Within r2SCAN+rVV10, NbCl4 in C2/m is found to have a density of 3.21 g/cm³, an energy above competing phases of -16 meV/atom and a cohesive energy of 3.99 eV/atom. Measurements on NbCl4 (C2/m) find a density of 3.2 g/cm³ (monoclinic, 298 K).